compound, space group, method, result
monoclinic CaZnAs, "C2/m, monoclinic", r2SCAN, elastic constant C44 18.9 GPa; elastic constant C55 35.3 GPa; elastic constant C66 36.4 GPa; elastic constant C15 -4.0 GPa; elastic constant C25 -8.4 GPa; elastic constant C35 4.9 GPa
Sc2RuPt, P4/mmm, r2SCAN, elastic constant C11 250 GPa; elastic constant C12 112 GPa; elastic constant C13 107 GPa; elastic constant C33 264 GPa; elastic constant C44 69.9 GPa; elastic constant C66 90.7 GPa